compound & space group & method & result \\
\hline
Zr$_3$Fe$_2$In$_3$ & No. 189 & r2SCAN & heat of formation -0.25 eV atom⁻¹ \\
calcium hafnate & No. 99 & r2SCAN & electron density-of-states effective mass 1.0 m_e; effective density of states at the conduction band edge at 300 K 2.6e+19 cm^-3; gap to the next-higher conduction band 0.01 eV; hole eff. mass 1.7 m_e; valence-band density-of-states effective mass 5.0 m_e; N$_V$ (300 K) 2.8e+20 cm^-3 \\
Pb$_2$CrO$_4$(TeO$_3$) & No. 14 & HSE06 & calculated bandgap 3.23 eV \\
KSrMnO$_4$ & No. 19 & r2SCAN+U & electric field gradient V$_{zz}$ at K 1.14 ×10²¹ V/m²; potassium electric field gradient (EFG) asymmetry parameter 0.70; K NQCC (absolute value) 1.66 MHz; highest pure quadrupole resonance frequency of potassium 0.897 MHz; electric field gradient V$_{zz}$ at Sr 4.57 ×10²¹ V/m²; strontium electric field gradient (EFG) asymmetry parameter 0.80 \\
ScHf$_2$Rh & No. 71 & r2SCAN & mean atoms-in-molecules (AIM) basin volume for Sc 11.9 Å3; mean atoms-in-molecules (AIM) basin volume for Hf 20.2 Å3; mean atoms-in-molecules (AIM) basin volume for Rh 27.3 Å3 \\
Y2Pd4In3 & Cmce & r2SCAN & ρλ product along the least favorable axis 18.1 ×10⁻¹⁶ Ω m² \\
Rb$_2$SrGeCl$_6$ & No. 14 & r2SCAN+rVV10 & average volume per atom 30.2 Å^3/atom \\
TaCoB & No. 62 & r2SCAN & net spin moment 0.14 Bohr magnetons per atom \\
W$_2$MoMn$_3$B$_4$ & No. 38 & r2SCAN & number of 5d electrons per tungsten atom in filled states 4.9; occupied W 5d band centre relative to E$_F$ -3.81 eV; number of 4d electrons per molybdenum atom in filled states 5.2; occupied Mo 4d band centre relative to E$_F$ -3.59 eV; number of 3d electrons per manganese atom in filled states 5.7; occupied Mn 3d band centre relative to E$_F$ -2.54 eV \\
HfTi$_3$Pd$_{12}$ & No. 123 & r2SCAN & plasma frequency 2.23 eV; Fermi-surface rms average of v$_F$ 3.01 ×10⁵ m/s; electrical resistivity times electron MFP 38.7 ×10⁻¹⁶ Ω m²; minimum plasma frequency 1.84 eV; ħω_p (max) 2.40 eV; figure of merit ρλ along the optimal transport axis 33.2 ×10⁻¹⁶ Ω m² \\
Mg$_6$RhCu$_2$ & No. 164 & r2SCAN & mean atoms-in-molecules (AIM) basin volume for Mg 7.9 Å3; mean atoms-in-molecules (AIM) basin volume for Rh 33.1 Å3; mean atoms-in-molecules (AIM) basin volume for Cu 36.5 Å3 \\
HfAgAuZn & No. 216 & r2SCAN & λ$_{dip}$ (reflectance) 480 nm; reflectance at the dip 37 % \\